[HSE06] Sb_(Ge,Si) at the NiSi0.5Ge0.5(10-1)/Si0.5Ge0.5(111) interface, 1.88 x 10^14 cm^-2 (remark: a nearly equal site gives another shift; an idealized interface; the same calculation in r2SCAN failed its lab check): interfacial segregation energy relative to bulk Si0.5Ge0.5 = -1.05 eV, interfacial segregation energy relative to bulk NiSi0.5Ge0.5 = -0.48 eV, energy of partitioning from Si0.5Ge0.5 into NiSi0.5Ge0.5 = -0.57 eV, change in the conduction-band Schottky barrier with dopant segregation (doped − undoped) = -0.05 eV
[r2SCAN+rVV10 with HSE06 band edges] film of cubic Pd (100) on cubic Sc2O3 (110) (remark: this method failed a lab check: a barrier's change between two metals on one substrate): electron injection barrier = 2.90 eV, hole injection barrier = 2.79 eV